DFT results

GGA-PBEsol run on marcasite-type RuN2 finished: density of electronic states g(E) within roughly 0.4 eV on either side of the Fermi level = 0.475 states/eV per atom
HSE06 run on CaAuAgIn in F-43m finished: density of electronic states g(E) within roughly 0.4 eV on either side of the Fermi level = 0.330 states/eV per atom
r²SCAN run on V4CrMn in #123, neutral Mn antisite on the vanadium site (Mn(V)) (next to 1 Cr, 4 Mn and 9 V), 24-atom host supercell finished: density of electronic states g(E) within roughly 0.4 eV on either side of the Fermi level = 0.800 states/eV per atom
HSE06 run on Ca2PtAu in #38, neutral Pt antisite on the Au site (Pt(Au)), 24-atom host supercell finished: density of electronic states g(E) within roughly 0.4 eV on either side of the Fermi level = 0.304 states/eV per atom
TM run on TaWSe3Te in #187 finished: density of electronic states g(E) within roughly 0.4 eV on either side of the Fermi level = 0.427 states/eV per atom
GGA-PBEsol run on YZrP2 in #166 finished: density of electronic states g(E) within roughly 0.4 eV on either side of the Fermi level = 0.357 states/eV per atom
HSE03 run on L12 Pt3Sn, substitutional Be on the Pt site (Be(Pt)), doped with 16.7% beryllium finished: density of electronic states g(E) within roughly 0.4 eV on either side of the Fermi level = 0.349 states/eV per atom
GGA-PBEsol run on Fe6Pt3PdNi2 in P4/mmm finished: density of electronic states g(E) within roughly 0.4 eV on either side of the Fermi level = 0.808 states/eV per atom, degree of spin polarisation around E_F = -44.20 %, shear modulus (VRH average) = 108.7 GPa, Hill Young's modulus E_H = 279.9 GPa, C11 = 425.5 GPa, C12 = 81.61 GPa
GGA-PBEsol run on Ta4NbW11 in #115 finished: density of electronic states g(E) within roughly 0.4 eV on either side of the Fermi level = 0.447 states/eV per atom
GGA-PBEsol run on Pt7Cu in #225, substitutional Zn on the Cu site (Zn(Cu)), 1 out of 4 finished: density of electronic states g(E) within roughly 0.4 eV on either side of the Fermi level = 1.087 states/eV per atom
HSE12s run on TiAlTa2C4 in P2/m, neutral Ta-on-Ti antisite, 32-atom cell finished: density of electronic states g(E) within roughly 0.4 eV on either side of the Fermi level = 0.193 states/eV per atom
GGA-PBEsol run on VMo2TaS8 in #25, neutral vacant Mo site (Va(Mo)) (site 2 of 2), 24-atom host supercell (remark: doubtful: the cell, or its vacuum, may be too small for this result) finished: density of electronic states g(E) within roughly 0.4 eV on either side of the Fermi level = 0.398 states/eV per atom
r²SCAN run on YZrPSe in #160, neutral vacant P site (Va(P)), 28-atom host supercell finished: density of electronic states g(E) within roughly 0.4 eV on either side of the Fermi level = 0.462 states/eV per atom
GGA-PBEsol run on Ba2AgPd3Zn4 in #21 finished: density of electronic states g(E) within roughly 0.4 eV on either side of the Fermi level = 0.444 states/eV per atom, shear modulus (VRH average) = 12.53 GPa, Hill Young's modulus E_H = 35.26 GPa, highest Γ-point phonon frequency of the simulation cell = 193.1 cm⁻¹, ν_VRH = 0.407, polycrystalline longitudinal sound velocity = 3.216 km s⁻¹
r²SCAN run on HfZr2NbN4 in #10, substitutional O on the N site (O(N)) (next to 2 Hf, 1 Nb and 3 Zr), 1 out of 16 finished: density of electronic states g(E) within roughly 0.4 eV on either side of the Fermi level = 0.344 states/eV per atom
HSE06 run on Zr6PtSb2 in #157, substitutional Ga on the Sb site (Ga(Sb)), 1 out of 12 finished: density of electronic states g(E) within roughly 0.4 eV on either side of the Fermi level = 0.528 states/eV per atom
v2-sregTM run on CaCoTeO6 in P312, neutral Li interstitial, 27-atom cell finished: density of electronic states g(E) within roughly 0.4 eV on either side of the Fermi level = 0.402 states/eV per atom, degree of spin polarisation around E_F = -67.86 %, net spin magnetic moment per cell = 1.996 μ_B, largest atomic spin magnetic moment = 0.530 μ_B
optB88-vdW run on TaRu3 in #194, neutral vacant Ta site (Va(Ta)), 24-atom host supercell finished: density of electronic states g(E) within roughly 0.4 eV on either side of the Fermi level = 1.131 states/eV per atom
GGA-PBEsol run on NbWMn4 in #216 finished: density of electronic states g(E) within roughly 0.4 eV on either side of the Fermi level = 1.399 states/eV per atom, degree of spin polarisation around E_F = 0.15 %, largest atomic spin magnetic moment = 0.090 μ_B
HISS run on TaRhNiZn in I-4m2, W substituting for Ta, 1 in 8 (remark: doubtful: the average over energy may be far from the value at the Fermi level itself, and can even change the other way) finished: density of electronic states g(E) within roughly 0.4 eV on either side of the Fermi level = 0.251 states/eV per atom
r2SCAN+rVV10 run on Hf2PdCu2 in #127 finished: density of electronic states g(E) within roughly 0.4 eV on either side of the Fermi level = 0.696 states/eV per atom
r2SCAN+D3(BJ)-ATM run on alpha-Ta2C, substitutional Cl on the C site (Cl(C)), doped with 11.1% chlorine finished: density of electronic states g(E) within roughly 0.4 eV on either side of the Fermi level = 0.358 states/eV per atom
vdW-DF2 run on Gd2BiO2 in #69 finished: density of electronic states g(E) within roughly 0.4 eV on either side of the Fermi level = 0.211 states/eV per atom, degree of spin polarisation around E_F = -37.68 %, largest atomic spin magnetic moment = 6.735 μ_B
r²SCAN run on Hf2VIn in P4/mmm, Ti substituting for V, 1 in 8 finished: density of electronic states g(E) within roughly 0.4 eV on either side of the Fermi level = 1.057 states/eV per atom
r²SCAN run on Mg11YCu in #12 (remark: doubtful) finished: density of electronic states g(E) within roughly 0.4 eV on either side of the Fermi level = 0.458 states/eV per atom
r2SCAN+SOC run on MgLa2Ge2 in P4/mbm, neutral Ge vacancy, 30-atom cell finished: density of electronic states g(E) within roughly 0.4 eV on either side of the Fermi level = 0.412 states/eV per atom
HSE12s run on AuCuInSn3 in #156, substitutional Bi on the Sn site (Bi(Sn)) (site 4 of 6), 1 out of 18 finished: density of electronic states g(E) within roughly 0.4 eV on either side of the Fermi level = 0.342 states/eV per atom
r2SCAN+rVV10 run on FePtCu2 in I-4m2, Ag substituting for Pt, 1 in 8 finished: density of electronic states g(E) within roughly 0.4 eV on either side of the Fermi level = 0.568 states/eV per atom, degree of spin polarisation around E_F = -55.89 %, net spin magnetic moment per cell = 28.67 μ_B, largest atomic spin magnetic moment = 3.335 μ_B
r²SCAN run on ZrMn6AlIn4Sn in #187 finished: density of electronic states g(E) within roughly 0.4 eV on either side of the Fermi level = 0.591 states/eV per atom, degree of spin polarisation around E_F = -32.77 %, largest atomic spin magnetic moment = 3.718 μ_B, formation energy referenced to the P-6m2 phases of ZrMn6AlSn5 and ZrMn6AlIn5 = 14.20 meV atom⁻¹
r²SCAN run on Sr3Pd4Sb4 in #47, neutral Sb antisite on the Pd site (Sb(Pd)) (site 2 of 3), 33-atom host supercell finished: density of electronic states g(E) within roughly 0.4 eV on either side of the Fermi level = 0.352 states/eV per atom
HSE06 run on Rh4Ni in I4/mmm, neutral Ni vacancy, 25-atom cell finished: density of electronic states g(E) within roughly 0.4 eV on either side of the Fermi level = 0.923 states/eV per atom
HSE06 run on YCu2Ga2 in #139 finished: density of electronic states g(E) within roughly 0.4 eV on either side of the Fermi level = 0.388 states/eV per atom